Computed values

| formula | system | theory | remark | ionisation energy [eV] |
|---|---|---|---|---|
| Al5Ga3Se4Te4 | ultrathin sheet, under an in-plane biaxial strain of +1.6% | PBE+D3 | doubtful | 5.31 |
| molybdic oxide | ultrathin sheet, under an in-plane biaxial strain of +3% | LDA | - | 8.93 |